First-principles data

Calculations on AgZnIn2 (Amm2) with PET-OMat-S (machine-learned potential) yield a bulk modulus of 44 GPa.